[r²SCAN+U] NiGe(BO3)2 (R-3, rhombohedral), at T = 600 K: frequency below which heat is carried in 100 nm grains (50%) = 135 cm-1, frequency below which heat is carried in 100 nm grains (90%) = 330 cm-1